{"compound": "6-atom rhenium nucleus on the graphene surface", "system": "most stable cluster geometry obtained, surface reaction not included", "method": "r2SCAN+rVV10", "remark": "this method missed its lab check", "average adatom–adatom binding energy per atom of the cluster, isolated-adatom reference (positive = attractive) [eV]": 4.17, "reaction energy for cluster(N) → cluster(N−1) + isolated adatom, all adsorbed [eV]": 6.26, "per-atom energy with the bulk metal as zero [eV]": 3.58, "cluster binding energy per atom with respect to atoms in vacuum (> 0 if bound) [eV]": 4.38, "energy to split into supported clusters of 4 and 2 atoms [eV]": 6.97, "energy to split into supported clusters of 3 and 3 atoms [eV]": 7.85}
{"compound": "aqueous-phase Si-N cleavage by HF + AcOH in Si(NH2)2(OH)-NHSiH3 (SiN cluster model)", "system": "associative reaction path, 1 M etchant as a preformed complex, 3 added explicit waters", "method": "ωB97M-V/C-PCM//B3LYP-D4", "remark": "this method missed its lab check; the change with temperature is unreliable; probably overstates the barrier, as another protonated group would leave first; a lower path may exist; ωB97M-V's Si-N barriers are far below those from measured etch rates", "log10(k_Eyring/s⁻¹) per bond at 80 °C with 1 mol/L pre-associated etchant": 1.3}
{"compound": "Mo at an Zr site in a-ZrB2", "system": "sample mean, one value per site", "method": "RPBE on r2SCAN geometries", "remark": "not checked against measurements; a learned potential made the glass; sites were chosen for an easy hop of the host's atom", "vacancy binding energy, Eb, with a neighbouring Zr vacancy (positive if attractive) [eV]": 0.01}
{"compound": "CaSi2", "space_group": "I41/amd", "system": "r2SCAN structure", "method": "LAK", "average Fermi velocity [×10⁵ m/s]": 7.67}
{"compound": "otherwise H-covered 4H-SiC(000-1) with bilayer steps", "system": "reaction CH3Cl(g) → CH3* + Cl* (dissociative adsorption; CH3 goes to the Si atom and Cl to the C atom) at an atom of a step's edge and the lower terrace's nearest (bare Si and bare C), 2.62 nm² cell", "method": "transition-state theory on rev-vdW-DF2//r2SCAN+rVV10", "remark": "r2SCAN+rVV10 missed its lab check on barriers; a lower path may exist", "lg(r/s⁻¹) per free surface site, gas → TS, 1 Torr, 1100 °C": 2.9, "lg(r/s⁻¹) per free surface site, gas → TS, 1 Torr, 1350 °C": 2.8, "lg(r/s⁻¹) per free surface site, gas → TS, 1 Torr, 1600 °C": 2.8, "log10 k_ads→TS (k in s⁻¹) at 1100 °C": 11.1, "log10 k_ads→TS (k in s⁻¹) at 1350 °C": 11.4, "log10 k_ads→TS (k in s⁻¹) at 1600 °C": 11.5}
{"compound": "Sr-doped, O-deficient tetragonal Hf0.75Zr0.25O2 (P42/nmc) with Sr on 6.25% of cation sites and compensating vacancies on 3.12% of O sites", "system": "zero pressure, one Hf23Zr7Sr2O62 SQS", "method": "r2SCAN+rVV10", "remark": "the tetragonal cell is distorted, and is tetragonal only on average", "mean net Bader charge of Sr [e]": 1.60, "mean net Bader charge of Hf [e]": 2.73, "mean net Bader charge of Zr [e]": 2.69, "mean net Bader charge of O [e]": -1.37}
{"compound": "monoclinic (P21/c) Hf0.5Zr0.5O2 with Y on 12.5% of the cation sites and Ta on 12.5% of the cation sites", "system": "stress-free, one quasi-random Hf12Zr12Y4Ta4O64 cell", "method": "hybrid DFT (HSE06)", "remark": "not checked against measurements", "min(apc, bpc, cpc) [Å]": 5.153, "bpc (apc ≤ bpc ≤ cpc) [Å]": 5.201, "length of the longest pseudocubic cell edge [Å]": 5.328}
{"compound": "amorphous In-Ga oxide (In:Ga = 1:2)", "system": "O atom (of those within 4 Å) whose 1s level changes most at interstitial H (charge -1)", "method": "LAK ΔSCF on r2SCAN geometries", "remark": "not checked against measurements; a learned potential made the glass; without the cell's charged background, about 0.2 eV higher per unit of positive charge; some sites include a lasting rearrangement of the glass; most sites probably have a lower form", "O 1s XPS binding-energy shift from the element's mean in the defect-free film (8-site average) [eV]": -0.44, "O 1s core-level shift (CLS) from the mean O 1s BE of the defect-free film, minimum across 8 sites [eV]": -1.33, "maximum ΔEB(O 1s) over 8 sites, referenced to the mean for O in the defect-free film [eV]": 0.48}
{"compound": "InGaZnO4 (R3m) with Si on 25% of the Ga sites (3.1×10²¹ cm⁻³)", "system": "crystal with Ga and Zn in separate layers, periodic array of neutral dopants, at the undoped r2SCAN lattice, no spin-orbit coupling", "method": "LAK on r2SCAN geometries", "remark": "the same calculation in HSE06 missed its lab check", "computed band gap change of the undoped host at the same electron concentration in a jellium background [eV]": 0.034, "optical gap widening in a charged cell of the undoped host with as many extra electrons and a uniform positive background [eV]": 2.003, "electron optical effective mass (undoped host, same electron concentration, jellium background) [m0]": 0.644, "Drude plasma frequency of the pristine host with the same electron concentration and a uniform compensating background [eV]": 2.56}
{"compound": "H2 adsorbed on the Si-terminated CoSi2(111) surface pre-covered by 8.1 Cl nm⁻²", "system": "periodic surface cell of 1.12 square nanometres", "method": "rev-vdW-DF2", "remark": "this method missed its lab check on clean surfaces; the surface itself rearranges", "ΔE_ads (negative for stable adsorption) [eV]": -0.04, "coverage-induced change in adsorption energy from the clean surface (positive if weaker) [eV]": 0.01}
{"compound": "amorphous In-Ga-Zn oxide (In:Ga:Zn = 4:1:1)", "system": "O atom (bonded to 4 In; 3.20 Å from the defect) at an O vacancy holding one H (charge -1; as H on metal; the missing O was bonded to 3 In and 1 Zn; nearest metals Zn at 1.6 Å, In at 2.1 Å, In at 2.2 Å, In at 3.6 Å and In at 3.7 Å)", "method": "DFT (r2SCAN)", "remark": "not checked against measurements; a learned potential made the glass; it may ionize in a larger cell; metals trap two of the electrons, and in HSE06 such forms are almost never as stable as charge +1; includes a lasting rearrangement of the glass; without the cell's charged background, about 0.2 eV higher per unit of positive charge; with the core hole its sign may differ", "initial-state O 1s core-level binding energy shift relative to the O average in the defect-free film [eV]": 0.46, "O 1s BE shift (initial state only, same atom, defective minus pristine) [eV]": 0.01}
{"compound": "CH2NC_ad → CHNC_ad + H_ad on IrSi (011) (Si-terminated, axes b < a < c)", "method": "RPBE//rev-vdW-DF2", "remark": "not checked against measurements", "reaction energy for separately adsorbed reactants and products [eV]": 0.62}
{"compound": "amorphous InGaZnO4 (cooled at 270 K/ps)", "system": "O atom (bonded to 3 Ga at 1.85 to 1.92 Å), defect-free, quenched sample 2", "method": "r2SCAN with semicore states", "remark": "such values missed their lab check; a learned potential made the glass", "C_Q (e²qQ/h) of ¹⁷O [MHz]": 5.76}
{"compound": "free-standing (011) slab of polar orthorhombic (Pca21) HfO2 with 16 cation layers", "system": "without surface passivation, polar axis along [001], surfaces designated by the film's polarization as cut", "method": "r2SCAN+rVV10", "remark": "not checked against measurements; the film left that phase as it relaxed, and what it became depends on the search; the phase may yet survive in DFT; a lower form may have been missed", "d_7,8 (cation layers numbered from the P+ surface) [Å]": 1.349, "d_8,9 (cation layers numbered from the P+ surface) [Å]": 2.326, "d_9,10 (cation layers numbered from the P+ surface) [Å]": 1.348, "d_10,11 (cation layers numbered from the P+ surface) [Å]": 2.336, "d_11,12 (cation layers numbered from the P+ surface) [Å]": 1.332, "d_12,13 (cation layers numbered from the P+ surface) [Å]": 2.371}
{"compound": "polar Pca2₁ ZrO2 containing Sr on 3.12% of cation sites together with compensating O-site vacancies on 1.56% of O sites", "system": "coherent with the (111) plane of the polar phase at -1% biaxial strain, in its own most stable orientation, one SQS supercell (Zr31SrO63)", "method": "DFT (r2SCAN)", "remark": "not checked against measurements", "energy referenced to the polar Pca21 film [meV per formula unit]": 0.0}
{"compound": "neutral Cr atom interacting with a neutral Tl atom in vacuum", "system": "interaction energy as a fraction of the bare internuclear repulsion, lowest state identified", "method": "scalar-relativistic r2SCAN", "remark": "not checked against measurements", "screening function Φ(R = 0.3 Å)": 0.115, "screening function Φ(R = 0.35 Å)": 0.0892, "screening function Φ(R = 0.4 Å)": 0.0695, "screening function Φ(R = 0.45 Å)": 0.0552, "screening function Φ(R = 0.5 Å)": 0.0445, "screening function Φ(R = 0.6 Å)": 0.0293}